cubic LiTaF₆ in Fm-3m by PBE -> total magnetic moment per atom 0.00 μB/atom
monoclinic Ca(OH)₂·H₂O in C2/m by r2SCAN+rVV10 -> ΔE_f -1.67 eV atom⁻¹
ZrCo2Ge2 in I4/mmm by PBE -> crystallographic density D_x 8.00 g/cm³, energy relative to competing phases 56 meV atom⁻¹, crystal binding energy relative to isolated atoms 5.22 eV atom⁻¹, total DOS at the Fermi energy 0.59 per eV per atom
triclinic BiMn₄O₃(SeO₃)₃ in P1 by r2SCAN -> crystallographic density D_x 5.78 g/cm³, energy relative to competing phases 186 meV atom⁻¹, crystal binding energy relative to isolated atoms 4.20 eV atom⁻¹
BaLa2S4 in Cc by r2SCAN -> crystallographic density D_x 5.01 g/cm³, energy relative to competing phases 17 meV atom⁻¹, crystal binding energy relative to isolated atoms 5.60 eV atom⁻¹ [measured: BaLa2S4 (Th3P4 type, I-43d): density 5.09 g/cm³ (X-ray density)]
tetragonal FeCoPt in I4mm by PBE -> cell volume per atom 13.0 Å³ per atom
Mg4Sb2O9 in P-3c1 by the RPA on formation and cohesion (on PBEsol's orbitals) -> RPA formation energy -2.38 eV atom⁻¹, E_coh (RPA) 4.54 eV atom⁻¹
LiTi2V2O6 in C2, element: Li by derived from the filling of voids (a learned potential's choice of filling) -> theoretical specific capacity for lithium insertion 87 mAh/g
tetragonal Ti₆PdAg₂ in I4/mmm by r2SCAN -> cell volume per atom 16.7 Å³ per atom
rhombohedral ZrV₂O₇ in R-3m by r2SCAN+U -> total magnetic moment per atom 0.00 μB/atom
tetragonal MnPSe₄ in I-4 by r2SCAN -> crystallographic density D_x 4.19 g/cm³, crystal binding energy relative to isolated atoms 3.09 eV atom⁻¹, total DOS at the Fermi energy 0.064 per eV per atom
rhombohedral Be₃Ti₅Ta₂N₉ in R3m by r2SCAN -> crystallographic density D_x 7.28 g/cm³, crystal binding energy relative to isolated atoms 6.54 eV atom⁻¹, total DOS at the Fermi energy 0.272 per eV per atom
tetragonal YbBrF in P4/nmm by r2SCAN+rVV10 -> cell volume per atom 19.2 Å³ per atom
KCaSb in F-43m by r2SCANh -> cell volume per atom 39.0 Å³ per atom
trigonal MnPO₃ in P-31m by r2SCAN+U -> ΔE_f -2.27 eV atom⁻¹
cubic KNaBa₂F₆ in Fm-3m by HSE06 -> computed E_g (direct) 7.54 eV